compound & case & functional & result \\
\hline
fluorine-assisted abstraction CH$_{3}$OH* + F* → CH$_{3}$O* + HF* on Rh(111) precovered with 9.9 F per nm² & 1.01 nm² cell & rev-vdW-DF2 & O-H bond length in the transition state (breaking bond) 1.92 Å; d$_{TS}$(H-F), forming bond 0.97 Å; TS imaginary mode frequency with a frozen slab (absolute value) 609 cm⁻¹; transition-state net Bader charge of the adsorbate -0.14 e; ZPE correction to the forward barrier -0.09 eV \\
the reaction OH* → H* + O* on Ru/Si-terminated CsCl-type RuSi(110) precovered with 12.3 Si per nm² & 0.97 nm² cell & rev-vdW-DF2 & O-H bond length in the transition state (breaking bond) 1.25 Å; TS imaginary mode frequency with a frozen slab (absolute value) 1446 cm⁻¹; transition-state net Bader charge of the adsorbate -1.23 e; ZPE correction to the forward barrier -0.16 eV \\